Simulation summary

At the MACE-MPA-0 (machine-learned potential) level, Ga substituting for Cd in CdSnSb2 (R3m) (1 in 7) shows a substitution energy of -0.20 eV. At the r²SCAN+SOC level, a C substitutional on N (C_N) in Ga4N3P (P-43m, cubic) (1/12 substitution) (remark: doubtful: it includes the strain energy of another functional's geometry) shows a substitution energy of 2.73 eV. According to DFT (LDA), a P substitutional on C (P_C) (next to 3 Nb and 1 Si) in C2NbSi (P63mc, hexagonal) (1/16 substitution) has a substitution energy of 0.17 eV. According to DFT-PBE, a Li substitutional on Na (Li_Na) (9-fold site) in Na6OS5 (P3, trigonal) (1/18 substitution) (remark: doubtful: it includes the strain energy of another functional's geometry) has a substitution energy of -0.11 eV. According to PBE+D3(BJ), an As substitutional on Se (As_Se) (site 2 of 3) in Mo2Se3Te (P3m1, trigonal) (biaxial ε∥ = -1.5% on (0001), doping level 1/27) has a substitution energy of 1.30 eV. At the DFT-PBEsol level, a Ge substitutional on As (Ge_As) (site 2 of 2) in Al4As3P (Pmm2, orthorhombic) (1/12 substitution) (remark: doubtful) shows a substitution energy of 1.84 eV. At the DFT-PBE level, a Bi substitutional on Se (Bi_Se) in a sheet of SSeSi (1/12 substitution) (remark: doubtful: it includes the strain energy of another functional's geometry) shows a substitution energy of 2.55 eV. According to DFT (LDA), a Sb substitutional on Sn (Sb_Sn) in GeO4Sn (Pmn21, orthorhombic) (1/4 substitution) (remark: doubtful: it includes the strain energy of another functional's geometry) has a substitution energy of 1.80 eV. At the DFT-PBEsol level, a Sb substitutional on Si (Sb_Si) in GeRu4Si3 (R3, rhombohedral) (1/12 substitution) shows a substitution energy of 2.11 eV. At the DFT-PBE level, In substituting for Al (site 1 of 5) in Al5PAs4 (R3m) (1 in 15) (remark: doubtful: it includes the strain energy of another functional's geometry) shows a substitution energy of 0.68 eV. According to PET-OMat-S (machine-learned potential), an In substitutional on Al (In_Al) (next to 12 Al) in Al2Zn (P-3m1, trigonal) (1/16 substitution) has a substitution energy of 0.77 eV. At the MACE-MPA-0 (machine-learned potential) level, a Pd substitutional on Ni (Pd_Ni) in C15 HfNi2 (Fd-3m, cubic) (1/16 substitution) shows a substitution energy of 0.03 eV.